formula  space group  functional  result
Cr3MnRh4  I4/mmm  r2SCAN  average partial charge on chromium by Bader partitioning 0.83 e; average partial charge on manganese by Bader partitioning 0.68 e; average partial charge on rhodium by Bader partitioning -0.79 e
Al3NbZr4  P4/mmm  r2SCAN  average partial charge on zirconium by Bader partitioning 0.83 e; average partial charge on niobium by Bader partitioning -0.68 e; average partial charge on aluminum by Bader partitioning -0.88 e
AuGd4LiO8  Cmmm  r2SCAN  average partial charge on lithium by Bader partitioning 0.90 e; average partial charge on gadolinium by Bader partitioning 2.14 e; average partial charge on gold by Bader partitioning 1.00 e; average partial charge on oxygen by Bader partitioning -1.31 e
Cs2F5OW  I4mm  r2SCAN+U  average partial charge on cesium by Bader partitioning 0.94 e; average partial charge on tungsten by Bader partitioning 2.97 e; average partial charge on oxygen by Bader partitioning -1.04 e; average partial charge on fluorine by Bader partitioning -0.76 e
AsTe  I4/mmm  r2SCAN+rVV10  average partial charge on arsenic by Bader partitioning -0.01 e; average partial charge on tellurium by Bader partitioning 0.01 e
Ga6NbSc5  C2/m  r2SCAN  average partial charge on scandium by Bader partitioning 1.32 e; average partial charge on niobium by Bader partitioning 0.35 e; average partial charge on gallium by Bader partitioning -1.16 e
B4LaMn  Pbam  r2SCAN  average partial charge on lanthanum by Bader partitioning 1.56 e; average partial charge on manganese by Bader partitioning 0.75 e; average partial charge on boron by Bader partitioning -0.58 e
RbLaIn2Cl6  R3  r2SCAN+rVV10  average partial charge on rubidium by Bader partitioning 0.86 e; average partial charge on lanthanum by Bader partitioning 2.11 e; average partial charge on indium by Bader partitioning 0.79 e; average partial charge on chlorine by Bader partitioning -0.76 e
AlCePd2  Pnma  r2SCAN  average partial charge on cerium by Bader partitioning 1.49 e; average partial charge on palladium by Bader partitioning -1.44 e; average partial charge on aluminum by Bader partitioning 1.40 e
U2SeS  R-3m  r2SCAN  average partial charge on uranium by Bader partitioning 1.53 e; average partial charge on selenium by Bader partitioning -1.43 e; average partial charge on sulfur by Bader partitioning -1.63 e
PtTa2V3  P63/mmc  r2SCAN  average partial charge on tantalum by Bader partitioning 0.68 e; average partial charge on vanadium by Bader partitioning 0.29 e; average partial charge on platinum by Bader partitioning -2.25 e
Se5Zr  Cmcm  r2SCAN+rVV10  average partial charge on zirconium by Bader partitioning 1.92 e; average partial charge on selenium by Bader partitioning -0.38 e
BrO4Y3  Cmcm  r2SCAN  average partial charge on yttrium by Bader partitioning 2.20 e; average partial charge on oxygen by Bader partitioning -1.45 e; average partial charge on bromine by Bader partitioning -0.82 e
LaMgNiIn3  Pmma  r2SCAN  average partial charge on lanthanum by Bader partitioning 1.33 e; average partial charge on magnesium by Bader partitioning 1.51 e; average partial charge on nickel by Bader partitioning -1.12 e; average partial charge on indium by Bader partitioning -0.57 e
Au4GaSn  Cmc21  r2SCAN  average partial charge on gold by Bader partitioning -0.39 e; average partial charge on gallium by Bader partitioning 0.79 e; average partial charge on tin by Bader partitioning 0.77 e
CaGaMg4  Pmma  r2SCAN  average partial charge on calcium by Bader partitioning 1.29 e; average partial charge on magnesium by Bader partitioning 0.66 e; average partial charge on gallium by Bader partitioning -3.80 e
Fe2O7P2  C2/m  r2SCAN+U  average partial charge on iron by Bader partitioning 1.52 e; average partial charge on phosphorus by Bader partitioning 3.91 e; average partial charge on oxygen by Bader partitioning -1.55 e
ε-InNi  -  r2SCAN  average partial charge on nickel by Bader partitioning -0.37 e; average partial charge on indium by Bader partitioning 0.37 e
SrZn4Ga3  P4/mmm  r2SCAN  average partial charge on strontium by Bader partitioning 1.36 e; average partial charge on zinc by Bader partitioning -0.01 e; average partial charge on gallium by Bader partitioning -0.44 e
AsBaH  P21/m  r2SCAN+rVV10  average partial charge on barium by Bader partitioning 1.39 e; average partial charge on arsenic by Bader partitioning -1.02 e; average partial charge on hydrogen by Bader partitioning -0.37 e
C4H14Cl2N2  P21/c  r2SCAN+rVV10  average partial charge on carbon by Bader partitioning 0.15 e; average partial charge on hydrogen by Bader partitioning 0.23 e; average partial charge on nitrogen by Bader partitioning -1.14 e; average partial charge on chlorine by Bader partitioning -0.78 e
CaGa2O4  Pbcm  r2SCAN  average partial charge on calcium by Bader partitioning 1.61 e; average partial charge on gallium by Bader partitioning 1.89 e; average partial charge on oxygen by Bader partitioning -1.35 e
Ca3Ge5  P-62m  r2SCAN  average partial charge on calcium by Bader partitioning 1.39 e; average partial charge on germanium by Bader partitioning -0.83 e
AsO2Sc2  I4/mmm  r2SCAN  average partial charge on scandium by Bader partitioning 1.98 e; average partial charge on arsenic by Bader partitioning -1.29 e; average partial charge on oxygen by Bader partitioning -1.33 e
N8PuSr4Th3  R-3m  r2SCAN  average partial charge on strontium by Bader partitioning 1.44 e; average partial charge on thorium by Bader partitioning 2.33 e; average partial charge on plutonium by Bader partitioning 2.03 e; average partial charge on nitrogen by Bader partitioning -1.85 e
B2Br3C3Ce6  P2/m  r2SCAN  average partial charge on cerium by Bader partitioning 1.50 e; average partial charge on boron by Bader partitioning -0.03 e; average partial charge on carbon by Bader partitioning -2.17 e; average partial charge on bromine by Bader partitioning -0.81 e
Cl3InNa  R3  r2SCAN+rVV10  average partial charge on sodium by Bader partitioning 0.89 e; average partial charge on indium by Bader partitioning 1.28 e; average partial charge on chlorine by Bader partitioning -0.72 e
Cs2Mn3Te4  Ibam  r2SCAN+rVV10  average partial charge on cesium by Bader partitioning 0.78 e; average partial charge on manganese by Bader partitioning 0.90 e; average partial charge on tellurium by Bader partitioning -1.07 e
F7Rb2TlZn2  I4/mmm  r2SCAN  average partial charge on rubidium by Bader partitioning 0.90 e; average partial charge on thallium by Bader partitioning 0.89 e; average partial charge on zinc by Bader partitioning 1.51 e; average partial charge on fluorine by Bader partitioning -0.81 e
O3PRb  P21/c  r2SCAN  average partial charge on rubidium by Bader partitioning 0.90 e; average partial charge on phosphorus by Bader partitioning 3.84 e; average partial charge on oxygen by Bader partitioning -1.58 e
Br7Cs2KMg2  I4/mmm  r2SCAN+rVV10  average partial charge on cesium by Bader partitioning 0.85 e; average partial charge on potassium by Bader partitioning 0.89 e; average partial charge on magnesium by Bader partitioning 1.72 e; average partial charge on bromine by Bader partitioning -0.86 e
Lu2Cr2C3  C2/m  r2SCAN  average partial charge on lutetium by Bader partitioning 1.70 e; average partial charge on chromium by Bader partitioning 0.98 e; average partial charge on carbon by Bader partitioning -1.78 e